First-principles data

| compound | space group | system | method | remark | mean density of states in a window of roughly ±0.4 eV centred on E_F [states/eV per atom] |
|---|---|---|---|---|---|
| CSn7 | P-43m | - | PBEsol | - | 0.361 |
| NbMoSe2Te2 | P-6m2 | - | revPBE+D3(BJ)-ATM | doubtful | 0.470 |
| Si3C | P-4m2 | neutral silicon monovacancy (next to 4 Si), 32-atom cell | r2SCAN | - | 0.075 |
| HfTa2NbC4 | C2/m | - | PBEsol | - | 0.301 |